Computed values

1. TiMoSSe2Te (Pm, No. 6), superlattice period 1 + 1: LDA mean atomic volume 20.7 Å^3/atom